DFT results

Ga7Zn5La (space group Imm2) | r2SCAN | real part of the relative permittivity at 633 nm: -30 | imaginary part of the dielectric function at 633 nm: 30
C15H15ClO6 (space group P2_1) | HSE06 | computed band-gap energy: 5.29 eV
CaCuCmO3Cl (space group P4/nmm) | r²SCAN+U | electric field gradient (EFG) Vzz at calcium nuclei: 0.35 ×10²¹ V/m² | asymmetry parameter η of the Ca EFG tensor: 0.03 | size of the Ca NMR quadrupolar coupling CQ: 0.343 MHz | maximum calcium nuclear quadrupole resonance (NQR) frequency: 0.073 MHz | electric field gradient (EFG) Vzz at copper nuclei: -7.83 ×10²¹ V/m² | asymmetry parameter η of the Cu EFG tensor: 0.00
Sn4Cu4Sc3 (space group Immm) | r2SCAN | number of electrons in occupied 5p states per Sn atom: 3.4 | centre of gravity of the occupied Sn 5p states with respect to the Fermi energy: -3.04 eV
AlZn2Rh (space group I4/mmm) | r2SCAN | colour parameter L*: 72 | CIE 1976 a* coordinate: 2 | colour coordinate b*: 0.00 | CIELAB chroma C*: 2
Ba5OS4 (space group I4) | HSE06 | computed band-gap energy: 3.23 eV
Y3Rh9Si2Bi3 (space group P-62m) | r2SCAN | colour parameter L*: 78 | CIE 1976 a* coordinate: 0.00 | colour coordinate b*: 5 | CIELAB chroma C*: 5
YGdBr3 (space group C2/m) | HSE06 | computed band-gap energy: 0.95 eV
Cu4Sb (space group I4/m) | r2SCAN | size of the Sb NMR quadrupolar coupling CQ: 46.0 MHz | maximum antimony nuclear quadrupole resonance (NQR) frequency: 13.8 MHz
PtRh4La2Ge3 (space group P-4m2) | r2SCAN | interband ε2 at 3 eV: 12 | interband ε2 at 5 eV: 8.6
Tl3CsSe2 (space group C2/m) | r²SCAN+rVV10 | minimum Tl–Se interatomic distance: 2.83 Å | minimum Cs–Se interatomic distance: 3.69 Å
C4H4Li2O6 (space group C2221) | r²SCAN+rVV10 | computed band-gap energy: 4.92 eV
Cu2Zr (space group Cmcm) | r2SCAN | shortest Cu–Cu bond length: 2.60 Å | minimum Zr–Cu interatomic distance: 2.70 Å
La2Ni3P4 (space group P-4m2) | r2SCAN | real part of the relative permittivity at 633 nm: 4.5 | imaginary part of the dielectric function at 633 nm: 16
Au4Pd2Sr (space group I4/mmm) | r2SCAN | interband ε2 at 0.5 eV: 39 | interband ε2 at 0.75 eV: 46 | interband ε2 at 1 eV: 41 | interband ε2 at 1.25 eV: 33 | interband ε2 at 1.5 eV: 24 | interband ε2 at 2 eV: 18
MnBaAsF (space group P4/nmm) | r²SCAN+SOC | magnetocrystalline anisotropy constant: 0.38 MJ/m³ | magnetocrystalline anisotropy (MCA): 0.20 meV per magnetic atom
Zr6TiAs2 (space group P-62m) | r2SCAN | maximum ρλ over the transport axes: 59.5 ×10⁻¹⁶ Ω m²
AlY4Te3 (space group Cmmm) | r²SCAN+rVV10 | reflectance at a wavelength of 450 nm: 28 % | reflectance at a wavelength of 550 nm: 32 % | reflectance at a wavelength of 633 nm: 34 % | reflectance at a wavelength of 650 nm: 35 %
Bi2AcRb3O6 (space group P-3m1) | r²SCAN+SOC | VB spin splitting: 0.00 meV | linear spin-splitting coefficient for holes: 0.00 eV Å | CB spin splitting: 0.00 meV | conduction-band spin-splitting coefficient α: 0.00 eV Å
SnAl3Ga2Sr5 (space group P-6m2) | r2SCAN | size of the Al NMR quadrupolar coupling CQ: 2.37 MHz | maximum aluminum nuclear quadrupole resonance (NQR) frequency: 0.662 MHz
ZnNiCa (space group Pnma) | r2SCAN | average atomic basin volume of calcium from Bader analysis: 13.8 Å^3 | average atomic basin volume of nickel from Bader analysis: 21.0 Å^3 | average atomic basin volume of zinc from Bader analysis: 19.7 Å^3
Cs4HBrCl2 (space group P2/m) | r²SCAN+rVV10 | volume: 41.3 A^3/atom
OsNaO2F2 (space group P2_1/c) | r2SCAN | average electron effective mass: 1.90 m_0
Mg2FeTaO6 (space group P21/m) | r²SCAN+U | mean atoms-in-molecules (AIM) charge on Mg: 1.77 e | mean atoms-in-molecules (AIM) charge on Fe: 1.95 e | mean atoms-in-molecules (AIM) charge on Ta: 3.00 e | mean atoms-in-molecules (AIM) charge on O: -1.41 e